- monoclinic HfO2 (space group P21/c), Na on Hf's site, net spin 1 μB at charge -2 and 0 μB at charge -3: HISS (remark: one charge is never the lowest (negative U); the host also self-traps holes; such barriers missed their lab check, and real ones can be far lower) Marcus-theory energy barrier to hole capture, initial charge -3 0.01 eV
- CsCl-type AlSc: RPBE//rev-vdW-DF2 heat of formation -0.4 eV atom⁻¹
- Mo (space group Im-3m), diffusion of interstitial Cl: RPBE + harmonic transition-state theory on rescaled r2SCAN geometries and vibrations (remark: not checked against measurements; most of the impurity would be trapped at vacancies, so a measured diffusivity would be lower) common logarithm of the diffusion constant in m² s⁻¹ at 100 °C -8.8, common logarithm of the diffusion constant in m² s⁻¹ at 400 °C -8.1, common logarithm of the diffusion constant in m² s⁻¹ at 800 °C -7.7, diffusion activation energy Q (from the slope of the Arrhenius plot at 400 °C) 0.12 eV, common logarithm of the diffusion frequency factor D₀ in m²/s at 400 °C -7.1
- Cu2HfIn (space group Fm-3m), averaged over orientations, single crystal with fully diffuse surfaces: PBEsol + a Boltzmann size-effect model (remark: not checked against measurements; its bulk resistivity comes from a calculation that missed its lab check) ρ(295 K) of a square wire, w = h = 5 nm 37.2 μΩ-cm, ρ(295 K) of a square wire, w = h = 10 nm 24.6 μΩ-cm, ρ(295 K) of a square wire, w = h = 20 nm 18.4 μΩ-cm, ρ(295 K) of a square wire, w = h = 50 nm 14.8 μΩ-cm